Computed values

Calculations on amorphous Hf90Y10 oxide with r2SCAN+rVV10 (remark: a learned potential made the glass) yield a gravimetric density of 9.254 g/cc, a Young's modulus of 157 GPa, an average coordination number of the cations of 6.58, an average bond length d_avg of 2.136 Å and an energy of formation of -3.75 eV per atom.

With r2SCAN+rVV10, we obtain for glassy La₂₃Al₂₂.₁O₂₉.₁N₂₅.₈ (remark: a learned potential made the glass) a gravimetric density of 5.126 g/cc, a Young's modulus of 102 GPa, an average coordination number of the cations of 5.08, an average bond length d_avg of 2.247 Å and an energy of formation of -2.49 eV per atom.

Calculations on glassy lanthanum silicon hafnium zirconium oxide (La₀.₆Si₀.₁₇Hf₀.₁₄Zr₀.₀₉O₁.₇) with r2SCAN+rVV10 (remark: a learned potential made the glass) yield a gravimetric density of 6.101 g/cc, a Young's modulus of 87.6 GPa, an average coordination number of the cations of 6.25, an average bond length d_avg of 2.314 Å and an energy of formation of -3.64 eV per atom.

With r2SCAN+rVV10, we obtain for glassy In-Hf-Ga-O (cation ratio In:Hf:Ga = 77:16:7) (remark: a learned potential made the glass) a gravimetric density of 7.149 g/cc, a Young's modulus of 107 GPa, an average coordination number of the cations of 5.57, an average bond length d_avg of 2.131 Å and an energy of formation of -2.14 eV per atom.

Calculations on glassy hafnium aluminum tantalum oxide (Hf₀.₅₂Al₀.₄Ta₀.₀₈O₁.₈₄) with r2SCAN+rVV10 (remark: a learned potential made the glass) yield a gravimetric density of 7.394 g/cc, a Young's modulus of 151 GPa, an average coordination number of the cations of 5.70, an average bond length d_avg of 2.004 Å and an energy of formation of -3.47 eV per atom.

Calculations on glassy IGZO (Zn:Ga:In = 60:28:12) with r2SCAN+rVV10 (remark: a learned potential made the glass) yield a gravimetric density of 5.648 g/cc, a Young's modulus of 94.5 GPa, an average coordination number of the cations of 4.44, an average bond length d_avg of 1.982 Å and an energy of formation of -1.72 eV per atom.

With r2SCAN+rVV10, we obtain for glassy indium germanium gallium tin oxide (In₀.₄₁Ge₀.₂₅Ga₀.₁₉Sn₀.₁₅O₁.₇) (remark: a learned potential made the glass) a gravimetric density of 5.969 g/cc, a Young's modulus of 100 GPa, an average coordination number of the cations of 5.25, an average bond length d_avg of 2.024 Å and an energy of formation of -1.81 eV per atom.

With r2SCAN+rVV10, we obtain for amorphous La64Ti24Hf6Zr6 oxide (remark: a learned potential made the glass) a gravimetric density of 5.937 g/cc, a Young's modulus of 92.2 GPa, an average coordination number of the cations of 6.42, an average bond length d_avg of 2.339 Å and an energy of formation of -3.67 eV per atom.

With r2SCAN+rVV10, we obtain for glassy Si-La-O (cation ratio Si:La = 85:15) (remark: a learned potential made the glass) a gravimetric density of 2.895 g/cc, a Young's modulus of 64.5 GPa, an average coordination number of the cations of 4.34, an average bond length d_avg of 1.810 Å and an energy of formation of -3.09 eV per atom.

With r2SCAN, we obtain for melt-quenched amorphous NiZr (remark: a learned potential made the glass) a gravimetric density of 7.526 g/cc, a CN_avg of 12.1, an average bond length d_avg of 2.867 Å and an energy of formation of -0.305 eV per atom.

With r2SCAN+rVV10, we obtain for glassy titanium niobium silicon oxide (Ti₀.₄₃Nb₀.₂₉Si₀.₂₈O₂.₁₄₅) (remark: a learned potential made the glass) a gravimetric density of 3.631 g/cc, a Young's modulus of 85.5 GPa, an average coordination number of the cations of 5.07, an average bond length d_avg of 1.864 Å and an energy of formation of -3.04 eV per atom.

Calculations on melt-quenched amorphous Fe-Ni-Zr (25 at.% Ni and 10 at.% Zr, balance Fe) with r2SCAN (remark: a learned potential made the glass) yield a gravimetric density of 7.827 g/cc, a CN_avg of 12.5, an average bond length d_avg of 2.633 Å and an energy of formation of 0.0142 eV per atom.

Calculations on amorphous Fe70Si20P10 with r2SCAN (remark: a learned potential made the glass) yield a gravimetric density of 6.736 g/cc, a CN_avg of 12.0, an average bond length d_avg of 2.548 Å and an energy of formation of -0.124 eV per atom.

Calculations on glassy zirconium tantalum silicon oxide (Zr₀.₅₈Ta₀.₃Si₀.₁₂O₂.₁₅) with r2SCAN+rVV10 (remark: a learned potential made the glass) yield a gravimetric density of 6.072 g/cc, a Young's modulus of 122 GPa, an average coordination number of the cations of 6.09, an average bond length d_avg of 2.053 Å and an energy of formation of -3.37 eV per atom.

Calculations on glassy zirconium tungsten oxide (Zr₀.₆W₀.₄O₂.₄) with r2SCAN+rVV10 (remark: a learned potential made the glass) yield a gravimetric density of 5.880 g/cc, a Young's modulus of 82.2 GPa, an average coordination number of the cations of 5.92, an average bond length d_avg of 2.033 Å and an energy of formation of -2.98 eV per atom.

With r2SCAN+rVV10, we obtain for glassy (In₀.₅₄Ga₀.₂₅Al₀.₂₁)₂O₃ (remark: a learned potential made the glass) a gravimetric density of 5.842 g/cc, a Young's modulus of 119 GPa, an average coordination number of the cations of 5.17, an average bond length d_avg of 2.034 Å and an energy of formation of -2.13 eV per atom.

With r2SCAN+rVV10, we obtain for glassy indium gallium zinc tungsten oxide (In₀.₅₆Ga₀.₂₉Zn₀.₁W₀.₀₅O₁.₅₂₅) (remark: a learned potential made the glass) a gravimetric density of 6.391 g/cc, a Young's modulus of 105 GPa, an average coordination number of the cations of 5.18, an average bond length d_avg of 2.059 Å and an energy of formation of -1.86 eV per atom.

With r2SCAN+rVV10, we obtain for glassy yttrium strontium hafnium oxide (Y₀.₅₂Sr₀.₂₅Hf₀.₂₃O₁.₄₉) (remark: a learned potential made the glass) a gravimetric density of 5.839 g/cc, a Young's modulus of 90.6 GPa, an average coordination number of the cations of 6.09, an average bond length d_avg of 2.310 Å and an energy of formation of -3.63 eV per atom.

Calculations on glassy Hf₃₃.₈Y₅.₅O₃₀.₃N₃₀.₃ with r2SCAN+rVV10 (remark: a learned potential made the glass) yield a gravimetric density of 9.346 g/cc, a Young's modulus of 160 GPa, an average coordination number of the cations of 5.86, an average bond length d_avg of 2.162 Å and an energy of formation of -2.71 eV per atom.

Calculations on glassy Mo-Ti-N (17 at.% Ti and 5 at.% N, balance Mo) with r2SCAN (remark: a learned potential made the glass) yield a gravimetric density of 8.856 g/cc, a CN_avg of 12.6, an average bond length d_avg of 2.862 Å and an energy of formation of 0.133 eV per atom.

With r2SCAN+rVV10, we obtain for glassy ITZO (Zn:In:Sn = 63:26:11) (remark: a learned potential made the glass) a gravimetric density of 6.203 g/cc, a Young's modulus of 104 GPa, an average coordination number of the cations of 4.80, an average bond length d_avg of 2.053 Å and an energy of formation of -1.64 eV per atom.

With r2SCAN, we obtain for melt-quenched amorphous Fe-B-Co (24 at.% B and 24 at.% Co, balance Fe) (remark: a learned potential made the glass) a gravimetric density of 7.539 g/cc, a CN_avg of 12.1, an average bond length d_avg of 2.431 Å and an energy of formation of -0.00359 eV per atom.

With r2SCAN+rVV10, we obtain for a-Ta2O5–SiO2–TiO2 (47.1 mol% Ta2O5, 27.9 mol% SiO2, 25 mol% TiO2) (remark: a learned potential made the glass) a gravimetric density of 5.952 g/cc, a Young's modulus of 82.6 GPa, an average coordination number of the cations of 5.15, an average bond length d_avg of 1.886 Å and an energy of formation of -3.04 eV per atom.

With r2SCAN+rVV10, we obtain for amorphous Hf59Y35Si6 oxide (remark: a learned potential made the glass) a gravimetric density of 7.632 g/cc, a Young's modulus of 124 GPa, an average coordination number of the cations of 6.28, an average bond length d_avg of 2.159 Å and an energy of formation of -3.75 eV per atom.

With r2SCAN+rVV10, we obtain for glassy Te-As-S-Ge (30 at.% As, 16 at.% S and 11 at.% Ge, balance Te) (remark: a learned potential made the glass) a gravimetric density of 4.806 g/cc, a Young's modulus of 18.9 GPa, a CN_avg of 2.55, an average bond length d_avg of 2.542 Å and an energy of formation of 0.0206 eV per atom.

Calculations on amorphous In63Si27Zn10 oxide with r2SCAN+rVV10 (remark: a learned potential made the glass) yield a gravimetric density of 5.503 g/cc, a Young's modulus of 93.4 GPa, an average coordination number of the cations of 5.04, an average bond length d_avg of 2.027 Å and an energy of formation of -2.13 eV per atom.

With r2SCAN+rVV10, we obtain for glassy ITZO (Sn:In:Zn = 45:42:13) (remark: a learned potential made the glass) a gravimetric density of 6.688 g/cc, a Young's modulus of 112 GPa, an average coordination number of the cations of 5.61, an average bond length d_avg of 2.098 Å and an energy of formation of -1.76 eV per atom.

Calculations on glassy Te-Ge-S-Sb (21 at.% Ge, 21 at.% S and 13 at.% Sb, balance Te) with r2SCAN+rVV10 (remark: a learned potential made the glass) yield a gravimetric density of 4.905 g/cc, a Young's modulus of 20.3 GPa, a CN_avg of 2.58, an average bond length d_avg of 2.592 Å and an energy of formation of -0.0551 eV per atom.

Calculations on glassy Ta-Hf-Sc-O (cation ratio Ta:Hf:Sc = 80:13:7) with r2SCAN+rVV10 (remark: a learned potential made the glass) yield a gravimetric density of 7.534 g/cc, a Young's modulus of 90.9 GPa, an average coordination number of the cations of 5.74, an average bond length d_avg of 1.990 Å and an energy of formation of -3.14 eV per atom.

With r2SCAN+rVV10, we obtain for glassy (Bi₀.₆₉Al₀.₃₁)₂O₃ (remark: a learned potential made the glass) a gravimetric density of 7.271 g/cc, a Young's modulus of 54.5 GPa, an average coordination number of the cations of 4.78, an average bond length d_avg of 2.151 Å and an energy of formation of -1.88 eV per atom.

With r2SCAN, we obtain for melt-quenched amorphous Co-Ni-B (33 at.% Ni and 29 at.% B, balance Co) (remark: a learned potential made the glass) a gravimetric density of 8.099 g/cc, a CN_avg of 11.9, an average bond length d_avg of 2.344 Å and an energy of formation of -0.0412 eV per atom.

Calculations on glassy Sb-Se-Ge (47 at.% Se and 5 at.% Ge, balance Sb) with r2SCAN+rVV10 (remark: a learned potential made the glass) yield a gravimetric density of 5.387 g/cc, a Young's modulus of 22.0 GPa, a CN_avg of 2.73, an average bond length d_avg of 2.690 Å and an energy of formation of -0.110 eV per atom.